First-principles data

At the r²SCAN ΔSCF on HSE06 geometries level, a Hf atom (bonded to 5 O at 1.98 to 2.34 Å and 1 H at 1.99 Å; bonded to the added H; 1.3 Å into the orthorhombic Hf0.5Zr0.5O2 from the interface) at an O vacancy with added 2 H (charge -2; 0.1 Å into the amorphous SiO2 from the interface) in a stack of orthorhombic Hf0.5Zr0.5O2(100) film on an amorphous SiO2 substrate (remark: atoms' shifts narrowly missed their lab check; one small model of the interface; the alloy is an ordered stand-in; the frozen core made Hf's shifts 21% too large in test molecules) shows a Hf 4f core-level shift from the average line within undefected orthorhombic-phase Hf0.5Zr0.5O2 of -1.29 eV.

At the PBEsol ΔSCF on HSE06 geometries level, a Hf atom (bonded to 5 O at 1.87 to 2.10 Å; 3.6 Å from the defect's centre; 4.0 Å into the amorphous HfO2 from the SiO2/HfO2 interface nearest the channel's lower face) at interstitial H (charge +1; 2.4 Å into the amorphous HfO2 from the SiO2/HfO2 interface nearest the channel's lower face) in a stack of HfO2 on Si(110) with an interfacial SiO2 layer (remark: atoms' shifts narrowly missed their lab check; one small model of the interface; a final state kept from drawing electrons into an empty level; the frozen core made Hf's shifts 21% too large in test molecules) shows a Hf 4f binding energy shift relative to the average inside the defect-free amorphous HfO2 of -0.29 eV, a hafnium 4f chemical shift excluding final-state screening, referred to the average photoemission line inside the amorphous HfO2 film without the defect of -0.38 eV and a final-state term in ΔEB(Hf 4f), taking the interior mean of the defect-free amorphous HfO2 as zero of 0.09 eV.

According to PBEsol ΔSCF on HSE06 geometries, a Hf atom (bonded to 6 O at 2.01 to 2.81 Å; 2.0 Å from the defect's centre; 4.8 Å into the amorphous HfO2 from the other interface) at an O vacancy (charge 0; 5.5 Å into the amorphous HfO2 from the interface) in a stack of amorphous HfO2/amorphous SiO2 heterostructure (remark: atoms' shifts narrowly missed their lab check; one small model of the interface; the frozen core made Hf's shifts 21% too large in test molecules) has a Hf 4f binding energy shift relative to the average inside the defect-free amorphous HfO2 of -0.96 eV, a hafnium 4f chemical shift excluding final-state screening, referred to the average photoemission line inside the amorphous HfO2 film without the defect of -0.49 eV and a final-state term in ΔEB(Hf 4f), taking the interior mean of the defect-free amorphous HfO2 as zero of -0.47 eV.

At the r²SCAN ΔSCF level, La on Hf's site next to interstitial Li in monoclinic HfO2 (P21/c) (charge 0, atom: Hf with 7 O at 2.00 to 2.40 Å and 1 Li at 2.50 Å, 2.5 Å from the defect) (remark: such values missed their lab check, which had only other elements; the frozen core may make Hf's shifts 10 to 20% too large) shows a Hf 4f binding energy shift with respect to the pristine bulk of -0.10 eV, an initial-state contribution to the Hf 4f core-level shift relative to the perfect crystal of -0.09 eV and a final-state relaxation contribution to the Hf 4f BE shift from the perfect-lattice value of -0.01 eV.

According to r²SCAN ΔSCF on HSE06+D3(BJ) geometries, a Hf atom (bonded to 7 O at 2.05 to 2.50 Å and 1 Cl at 2.38 Å; bonded to the added Cl; 2.8 Å into the amorphous HfO2 from the interface) at an O dangling bond (backed by one Hf) with Cl in place of the O (charge 0; 1.2 Å into the amorphous HfO2 from the interface) in a stack of HfO2 (amorphous) on WSe2 (monolayer) (remark: atoms' shifts narrowly missed their lab check; one small model of the interface; the frozen core made Hf's shifts 21% too large in test molecules) has a Hf 4f CLS vs. the same atom with the defect absent of 0.24 eV.

At the HSE06 ΔSCF on r²SCAN geometries level, the complex formed by fluorine substituting for oxygen and yttrium substituting for hafnium in ordered Hf0.5Zr0.5O2 (Pc) (polar orthorhombic phase, Hf and Zr in alternate (001) planes, charge 0, on the O site with 2 Hf at 2.04 to 2.13 Å and 1 Zr at 2.17 Å, atom: Hf with 6 O at 2.03 to 2.22 Å and 1 F at 2.22 Å, 2.2 Å from the defect) (remark: such values missed their lab check, which had only other elements; the frozen core may make Hf's shifts 10 to 20% too large) shows a Hf 4f binding energy shift with respect to the pristine bulk of 0.22 eV.

At the PBEsol ΔSCF on r²SCAN geometries level, Hf on La's site next to Si on La's site in hexagonal La2O3 (P-3m1) (charge +2, atom: Hf with 6 O at 2.08 to 2.18 Å, part of the defect) (remark: such values missed their lab check, which had only other elements; the frozen core may make Hf's shifts 10 to 20% too large) shows a Hf 4f core-level shift with respect to Hf_La in the +1 charge state of 0.13 eV.

At the LAK ΔSCF on r²SCAN geometries level, a Hf atom (bonded to 6 O at 2.05 to 2.26 Å and 1 N at 2.09 Å; bonded to the added N; 3.2 Å into the monoclinic HfO2(010) from the electrode's outer plane) at N on O's site (1.7 Å into the monoclinic HfO2(010) from the electrode's outer plane) in a stack of Mo(110)/monoclinic HfO2(010)/Mo(110) with an excess of 5.6 O atoms nm⁻² (remark: atoms' shifts narrowly missed their lab check; one small model of the interface; the shift's zero is unsure by a few tenths of an eV; the frozen core made Hf's shifts 21% too large in test molecules) shows a Hf 4f XPS chemical shift relative to the average binding energy 3–5.5 Å from the metal electrode in defect-free monoclinic HfO2(010) of -0.82 eV.

At the PBEsol ΔSCF on HSE06 geometries level, a Hf atom (bonded to 6 O at 2.04 to 2.22 Å; 5.2 Å from the defect's centre; at the interface) at an O vacancy with added N (charge +4; spin moment 1 μB; at the interface) in a stack of amorphous HfO2 on amorphous InGa3Zn2O8 (remark: atoms' shifts narrowly missed their lab check; one small model of the interface; the mean of any spin-split line; includes a wider rearrangement of the stack; atoms move off their sites; the frozen core made Hf's shifts 21% too large in test molecules) shows a Hf 4f CLS vs. the same atom with the defect absent of 0.84 eV.